DFT results

Compound  Space group  Case  Method  Isomeric shift of Sn referred to CaSnO3 or SnO2 [mm/s]  Sn quadrupole splitting [mm/s]  Electric field gradient Vzz at Sn [×10²¹ V/m²]  Sn quadrupolar asymmetry parameter ηQ
Zr6CrSn2  P-62m  Mössbauer signal from 119Sn nuclei  r²SCAN  1.71  -0.96  11.6  0.03